First-principles data

According to AMSET in r2SCAN with spin-orbit coupling, AlGeTe (space group R-3m) (temperature: 300, carriers: holes, doping: 19) has an AMSET hole drift mobility at T = 300 K of 341 cm2/V·s and a S (AMSET, p = 10¹⁹ cm⁻³, T = 300 K) of 221 uV/K.